When p-type transport in tetragonal Ga2GeSe (I-42d, No. 122) is calculated with HSE06 + spin-orbit coupling, the S (300 K, doping 1e+18 cm⁻³) is 503 μV/K, the S (300 K, doping 1e+19 cm⁻³) is 310 μV/K, the S (300 K, doping 1e+20 cm⁻³) is 154 μV/K and the S (300 K, doping 1e+21 cm⁻³) is 55 μV/K. We ran HSE06 + spin-orbit coupling on electrons in ZnInGaO4 (Cmcm) and found that its S (300 K, doping 1e+18 cm⁻³) is -312 μV/K, its S (300 K, doping 1e+19 cm⁻³) is -135 μV/K and its S (300 K, doping 1e+20 cm⁻³) is -35 μV/K. We ran HSE06 + spin-orbit coupling on electrons in Na2PtS2 (Cmc21) and found that its S (300 K, doping 1e+18 cm⁻³) is -575 μV/K, its S (300 K, doping 1e+19 cm⁻³) is -378 μV/K, its S (300 K, doping 1e+20 cm⁻³) is -190 μV/K and its S (300 K, doping 1e+21 cm⁻³) is -58 μV/K. We ran r2SCAN + spin-orbit coupling on p-type transport in orthorhombic sodium tetrafluoroaluminate (Cmcm, No. 63) and found that its S (300 K, doping 1e+18 cm⁻³) is 752 μV/K, its S (300 K, doping 1e+19 cm⁻³) is 554 μV/K, its S (300 K, doping 1e+20 cm⁻³) is 356 μV/K and its S (300 K, doping 1e+21 cm⁻³) is 160 μV/K.